Ge(001) surface with a 2×1 surface unit cell and H termination, reaction GeCl4(g) + H* → GeCl3* + HCl(g) (exchange with a surface group; the two bonds swap partners) at a surface Sn atom next to Ge, surface cell area 2.56 nm² | ωB97M-V//r2SCAN+rVV10 (remark: not checked against measurements) | reaction energy ΔE, separated reactants → separated products -0.57 eV
reaction Mo(N(CH3)2)2N* → Mo(N(CH3)2)2* + N* on Mo/N-terminated β-Mo2N(001) | rev-vdW-DF2 (remark: this method puts whole depositions too far uphill) | surface reaction energy ΔE, each adsorbate in its own cell 0.22 eV